PET-OMat-S (machine-learned potential) predicts that ZrMoRu (I4mm) has a formation energy of -0.1 eV/atom.
DFT (r2SCAN) gives tetragonal Au$_2$AgY (I4/mmm, no. 139) a crystal density of 12.13 g/cc, an average nearest-neighbour interatomic distance of 2.973 Å, an a of 4.855 Å, a length of lattice vector c of 6.863 Å and an avg. NN distance at the Ag site (12 neighbors) of 3.126 Å.
DFT (r2SCAN) gives cubic Al$_2$NiPt (Fm-3m, no. 225) a N(E) within ~0.2 eV of E$_F$ of 0.372 states/eV per atom, an average band velocity magnitude at E$_F$ of 8.249 10⁵ m/s, a Voigt–Reuss–Hill shear modulus of 52.62 GPa, a VRH Young's modulus of 144.8 GPa, an elastic constant C$_{11}$ of 216.2 GPa and an elastic constant C$_{12}$ of 182.4 GPa.
PET-OMAD-S (machine-learned potential) gives orthorhombic MoTi$_2$Si$_6$ (C222, no. 21) a B$_0$ of 156 GPa.